DFT results

PBE0-D3(BJ) run on gas-phase reaction HfEt(OMe)3 → HfEt(OMe)2 + OMe finished: Hf-O distance to the leaving ligand in the reactant = 1.911 Å, total Wiberg-Mayer bond order to the leaving ligand = 1.01, relaxed force constant of the bond that breaks = 406 N/m, Bader charge on the leaving ligand in the reactant = -0.66 e, electronic dissociation energy to unrelaxed fragments = 525 kJ/mol
PBE0-D3(BJ) run on the gas-phase reaction HfCp2(OiPr)2 → HfCp2(OiPr) + OiPr finished: Hf-O distance to the leaving ligand in the reactant = 1.950 Å, total Wiberg-Mayer bond order to the leaving ligand = 0.94, relaxed force constant of the bond that breaks = 272 N/m, Bader charge on the leaving ligand in the reactant = -0.67 e, electronic dissociation energy to unrelaxed fragments = 470 kJ/mol
PBE0-D3(BJ) run on gas-phase reaction HfF4(OMe2) → HfF4 + Me2O finished: Hf-O distance to the leaving ligand in the reactant = 2.342 Å, total Wiberg-Mayer bond order to the leaving ligand = 0.26, relaxed force constant of the bond that breaks = 77 N/m, Bader charge on the leaving ligand in the reactant = 0.06 e, electronic dissociation energy to unrelaxed fragments = 112 kJ/mol